Simulation summary

formula; system; method; remark; decadic logarithm of the forward rate coefficient in s⁻¹ at 200 °C; decadic logarithm of the forward rate coefficient in s⁻¹ at 300 °C; decadic logarithm of the forward rate coefficient in s⁻¹ at 400 °C; base-10 logarithm of the reaction probability per incident gas molecule at 300 °C, if not blocked by the layer
reaction Ru(C2H5)Cp(CO)2* → Ru(C2H5)Cp(CO)* + CO* on Ru(0001) precovered with 1.9 (Cp) per nm²; surface cell area 1.59 nm²; harmonic transition-state theory on rev-vdW-DF2; "this method missed its lab check on clean surfaces' barriers; may be too fast, as any rise to the separated fragments isn't counted"; 12.1; 12.3; 12.4; 0.0